Simulation summary

| Formula | Space group | System | Method | Remark | Result |
|---|---|---|---|---|---|
| molybdenum | Im-3m | ordered alloy with V substituting for 1 of 16 Mo atoms, Mo15V (Pm-3m), neutral cell | DFT (PBEsol) | - | mean a-axis lattice parameter in terms of the host cell 3.121 Å |
| amorphous In-Ga-O with In:Ga = 1:2 | - | O atom (of those within 4 Å) whose 1s level changes most at an O vacancy holding one H (charge -1; with two electrons trapped on metals) | HSE06 ΔSCF on r2SCAN geometries | not checked against measurements; a learned potential made the glass; without the cell's charged background, about 0.2 eV higher per unit of positive charge; some sites may ionize in a larger cell; some sites aren't minima in HSE06; some sites include a lasting rearrangement of the glass; most sites are probably less stable than at charge +1 | ΔBE(O 1s) vs. the defect-free film's O mean, avg. of the 8 sites bonded to 1 In + 2 Ga -0.10 eV |
| hydroxylated anatase TiO2(001), with 4.7 terminal OH per nm² | - | surface Ti atom (bonded to 5 O, and to Cl of the adsorbate; 1.5 Å below the adsorbate-free surface's top heavy atom) beside the adsorbed product of the step O-H* + TiCl4 → O-TiCl3* + HCl, coverage 0.78 per nm² | HSE06 ΔSCF on r2SCAN+rVV10 geometries | its lab check passed, but had no case like this; the real surface's full reconstruction is left out; the product may have lower forms; less sure, as electrons probably drifted into a level that the hole pulls down; less sure for a transition metal in a compound | Ti 2p3/2 relative binding energy (substrate line set to zero) 0.00 eV |
| amorphous In-Ga-Zn-O (In:Ga:Zn = 4:1:1) | - | O atom (neighbours Ga at 1.91 Å (which has 3 O), In at 2.20 Å (6 O), In at 2.22 Å (5 O), In at 2.31 Å (6 O); 2.61 Å from the defect) at an O vacancy with one H 3.5 Å away (charge -1; as H on metal; the missing O was bonded to 2 In and 1 Ga; the metals nearest to the vacant site are In at 1.7 Å, In at 1.8 Å, In at 2.1 Å, In at 3.0 Å and In at 3.6 Å) | LAK ΔSCF on r2SCAN geometries | not checked against measurements; a learned potential made the glass; it may ionize in a larger cell; metals trap two of the electrons, and in HSE06 such forms are almost never as stable as charge +1; without the cell's charged background, about 0.2 eV higher per unit of positive charge | O 1s core-level binding energy shift relative to the O average in the defect-free film 0.13 eV |
| monoclinic zirconia | P21/c | complex formed by an oxygen monovacancy and zirconium-site magnesium (V_O–Mg_Zr), charge -1, spin 1/2, on the O site with 3 Zr at a mean 2.09 Å, about C1 symmetry, nucleus: Zr with 6 O at 2.04 to 2.26 Å, with the most spin | PBEsol on HSE06 geometries | hardly checked against measurements for such a metal; the orbital term is left out, and may be large; the isotropic part lacks core polarization | ⁹¹Zr dipolar hyperfine term T (A∥ = a_iso + 2T) -15.4 MHz |
| monoclinic hafnium oxide | P21/c | complex formed by oxygen-site nitrogen and hafnium-site calcium (N_O–Ca_Hf), charge-state-specific ground-state geometry | HSE06 hybrid DFT | not checked against measurements | relaxation volume ΔV_rel of the +2 charge state, Fermi energy at the valence band edge 10.0 Å3; ΔV_rel (q = +2, EF = EC) 10.1 Å3 |
| Hf(NH3)I2(a) → Hf(NH3)I(a) + I(a) on HfN(100)-Hf/N | - | - | harmonic transition-state theory on r2SCAN+rVV10//rev-vdW-DF2 | the same calculation in rev-vdW-DF2 missed its lab check on barriers | 200 °C forward rate constant, log10(k/s⁻¹) 8.7; 300 °C forward rate constant, log10(k/s⁻¹) 9.4; 400 °C forward rate constant, log10(k/s⁻¹) 10.0 |
| the gas-phase dissociative ionization e⁻ + SiMe3(nBu) → SiMe3 + nBu⁺ (rearranged) + 2 e⁻ | - | - | CCSD(T)//ωB97X-D3(BJ) | not checked against measurements | Eth (thermochemical, 0 K) 10.97 eV |
| gaseous SiCl3(NEt2) | - | name: trichloro(diethylamino)silane | binary-encounter-Bethe (BEB) theory on Hartree-Fock orbitals with an ωB97M-V threshold | this method missed its lab check | peak total electron-impact ionisation cross-section 23.6 Å² |
| a-SiO2 terminated by OH at an areal density of 4.1 nm⁻² | - | band of the Si-O stretch of OH bonded to Hf and Si (one mode per cell) at the reacting site before the step (O)2HfCl2* + H2O → (O)2HfCl(OH)* + HCl (earlier: HfCl4 binds at O-H and loses Cl as HCl, then the grafted group loses Cl as HCl to another O-H), cell area 1.5 nm² | HSE06-D3(BJ) | one small patch, and a learned potential made the glass | mean bond length ⟨r⟩ of the stretching bonds 1.675 Å |
| cubic tungsten mononitride | Pm-3m | interstitial chlorine atom (Cl_i), kick-out configuration with Cl on the N site, in equilibrium with 1 bar Cl2, provided no compound precipitates | PBEsol on rescaled r2SCAN geometries | not checked against measurements; the lowest interstitial has a host atom off its site, which may take a high barrier to reach; in the undisturbed crystal it would dissolve less, bind to vacancies much more strongly and perhaps move faster | common logarithm of the equilibrium Cl-to-host atom ratio in solid solution at 100 °C -44.9; common logarithm of the equilibrium Cl-to-host atom ratio in solid solution at 400 °C -26.8; common logarithm of the equilibrium Cl-to-host atom ratio in solid solution at 800 °C -18.3 |
| hexagonal zirconium diboride | P6/mmm | diffusion of interstitial tantalum | optB86b-vdW on r2SCAN geometries | not checked against measurements | activation energy for migration within the (001) plane 1.69 eV; Em (3D), upper bound 2.07 eV |